DFT-PBEsol gives As in an interstitial position in carbon in Fd-3m (q = +1, 2 unpaired spins) (remark: from a small supercell, whose images affect the defect strongly) a shortest As–C interatomic distance of 1.72 Å, a radial force constant of the shortest As–C pair of 32.8 eV/Å², a distance from As to each of its 2nd to 3rd closest C neighbors of 1.76 Å, a k<sub>stretch</sub>(As–C) for the 2nd–3rd closest C atoms to As of 29.5 eV/Å², a separation between arsenic and its 4th closest neighboring carbon atom of 1.78 Å and a spring constant along the line from arsenic to the 4th closest carbon atom of 27.0 eV/Å².

DFT-PBEsol gives interstitial As in 3C-SiC in F-43m (charge +5) a shortest As–C interatomic distance of 1.91 Å, a radial force constant of the shortest As–C pair of 12.2 eV/Å², a 2nd to 4th shortest As–C interatomic distance of 1.93 Å and a bond-stretching force constant between arsenic and each of its 2nd to 4th closest carbon atoms of 11.2 eV/Å².